formula & case & theory & remark & lower limit of log10 of the uptake rate on W(110) over that on Si3N4 (250 °C) & lower limit of log10 of the uptake rate on W(110) over that on Si3N4 (350 °C) & upper limit of log10 of the uptake rate on W(110) over that on Si3N4 (250 °C) & upper limit of log10 of the uptake rate on W(110) over that on Si3N4 (350 °C) \\
\hline
adsorbate-free W(110) against non-crystalline Si$_3$N$_4$ with 4.3 NH$_2$ and 4.3 NH per square nanometre & initial uptake of HfCl4 after the inhibitor benzaldehyde (100 Pa; a full layer wherever it stays), precursor partial pressure 10 Pa & transition-state theory on r2SCAN+rVV10 (no better than guessing on published processes) & this method missed its lab check on sticking probabilities; first steps on ideal surfaces, not a film's selectivity; one patch of a glass that a learned potential made; the limits are for a further step that takes 1 s or no time; the slab has a lower form; this approach missed its lab check on selectivity; uptake on Si3N4 may be too high; uptake on W(110) is rough & -1.5 & -4.1 & 0.0 & 0.0 \\